First-principles data

Within WC, LaYP2 (space group P4/mmm, no. 123) (remark: doubtful: it includes the strain energy of another functional's geometry) is found to have a mixing energy relative to LaP and YP in the Fm-3m structure of 48.77 meV/atom.